DFT results

monoclinic In$_6$P$_2$As$_3$Sb(110) slab (#10), 3.4-Å-thick slab / LDA (remark: doubtful: it includes the strain energy of another functional's geometry) / surface energy: 0.8 J/m²
orthorhombic chromium monoboride(100) slab, 8.7-Å-thick slab / optB86b-vdW (remark: doubtful: it includes the strain energy of another functional's geometry) / surface energy: 4.5 J/m²
monoclinic ferric arsenate(010) slab, 12.2-Å-thick slab / r2SCAN (remark: not the ground state) / surface energy: 0.7 J/m²
TlInF3 (C2/m), (010) surface, 8.7 Å film / HISS (remark: doubtful: it includes the strain energy of another functional's geometry) / surface energy: 0.2 J/m²